orthorhombic SnAg5Ca6 (space group Immm) was studied in r2SCAN meta-GGA, where its real permittivity ε′ at 633 nm equals -7.0 and its imaginary part of the dielectric constant at a wavelength of 633 nm equals 7.5.
Within r2SCAN+rVV10, tetragonal ordered TlI0.5Br0.5 (space group P4/mmm) is found to have a hull distance of 46 meV per atom, an E_coh of 2.70 eV atom⁻¹, a mass per unit volume of 6.51 g/cc and a formation energy with SOC of -0.711 eV atom⁻¹.
ZnGa (space group P4/mmm) was studied in r2SCAN meta-GGA, where its absorptive part of the interband relative permittivity at 3 eV equals 6.5 and its absorptive part of the interband relative permittivity at 5 eV equals 1.2.
Pb2HgO2(SO4) (space group C2) was studied in r2SCAN meta-GGA, where its energy separation ΔE to the next valence band equals 0.46 eV.